Computed values

Q: What does HSE06 give for a molybdenum-for-aluminum substitution in corundum (Al2O3) (charge +2, spin 1/2, about C1 symmetry, nucleus: Mo with 6 O at 1.81 to 2.02 Å, part of the defect and with the most spin) (remark: not checked against measurements)?
A: The C_Q(⁹⁵Mo) is -6.96 MHz and the electric field gradient asymmetry parameter is 0.22.

Q: What does DD-PBE0 on HSE06 geometries give for a molybdenum-for-aluminum substitution in wurtzite AlN (charge 0, spin 1/2, about Cs symmetry, nucleus: Mo with 5 N at 1.98 to 2.63 Å, part of the defect and with the most spin) (remark: not checked against measurements; the ground state is unsure)?
A: The C_Q(⁹⁵Mo) is -4.42 MHz.